reactant complex of the gas-phase ligand exchange Ru(EtCp)(dmpd) + AlCl3 → Ru(EtCp)Cl + Al(dmpd)Cl2, singlet; dmpd: 2,4-dimethylpentadienyl by ωB97X-D3(BJ) => Ru-C distance (bond that the reaction breaks) 2.15 Å, Ru-C Mayer bond order (bond that the reaction breaks) 2.91, Al-Cl distance (bond that the reaction breaks) 2.16 Å, Al-Cl Mayer bond order (bond that the reaction breaks) 1.03, Ru-Cl distance (bond that the reaction forms) 3.79 Å, Ru-Cl Mayer bond order (bond that the reaction forms) 0.03
gas-phase reaction Ru(dmpd)2 + Si(OH)(NH2)3 → Ru(OSi(NH2)3)(dmpd) + Hdmpd, second reactant: a molecular model of a silanol on nitride; surface modeled: silicon nitride; Hdmpd: 2,4-dimethyl-1,3-pentadiene, dmpd: 2,4-dimethylpentadienyl by ωB97X-D3(BJ) => Ru-C distance (reacting bond in the first reactant) 2.15 Å, Ru-C Mayer bond order (reacting bond in the first reactant) 2.79, Hirshfeld charge on the Ru in the first reactant 0.38 e, H-O distance (reacting bond in the second reactant) 0.96 Å, H-O Mayer bond order (reacting bond in the second reactant) 0.94